## Nb_Hf substitution in the TiN(001)/amorphous HfO₂/TiN(001) sandwich containing 5.2 extra O per nm², 2.6 Å from the outermost atomic plane of the electrode at interface 1, coordinated by 1 N and 7 O, 8.6×10¹³ cm⁻²
GGA-PBEsol results
remark: one site in one model
number of Bader electrons that the electrode gains from the defect: 0.30
Bader charge of the Nb atom: 2.69 e

## interstitial N in a stack of amorphous Al₂O₃ between Mo(110) electrodes with 6.2 more O per nm², distance 6.8 Å to the electrode's outermost atomic plane, interface 1, in the a-Al₂O₃ layer, 8.9×10¹³ cm⁻²
r²SCAN results
remark: one site in one model; a level is partly filled, so the charge isn't a whole one
number of Bader electrons that the electrode gains from the defect: -1.21
Bader charge of the N atom: -2.25 e

## Ti occupying one Hf site in a monoclinic HfO₂(010) stack with Mo(110) top and bottom electrodes and extra O at an areal density of 5.6 nm⁻², in the m-HfO₂ dielectric, 10.5 Å from the terminating plane of the electrode at interface 2, first shell of 7 O, density per area 9.4×10¹³ cm⁻²
r²SCAN results
remark: one site in one model; a level is partly filled, so the charge isn't a whole one
number of Bader electrons that the electrode gains from the defect: -0.15
Bader charge of the Ti atom: 2.24 e

## substitutional H_O in the a-ZrO₂-based stack between TiN(001) electrodes, O excess 5.2 nm⁻², 1.9 Å from the outermost atomic plane of the electrode at interface 1, coordinated by 1 Ti and 2 Zr, 8.6×10¹³ cm⁻²
LAK results
remark: one site in one model
number of Bader electrons that the electrode gains from the defect: 0.37
Bader charge of the H atom: -0.64 e